## C (P6_3/mmc), graphitic phase, under uniaxial tensile stress along [10-10]
r2SCAN+rVV10 results
distance between the C-C neighbours that the load stretches most (at 0% tensile strain): 1.417 Å
distance between the C-C neighbours that the load stretches most (at 1% tensile strain): 1.429 Å
distance between the C-C neighbours that the load stretches most (at 2.5% tensile strain): 1.449 Å
distance between the C-C neighbours that the load stretches most (at 5% tensile strain): 1.483 Å
distance between the C-C neighbours that the load stretches most (at 7.5% tensile strain): 1.518 Å
distance between the C-C neighbours that the load stretches most (at 10% tensile strain): 1.562 Å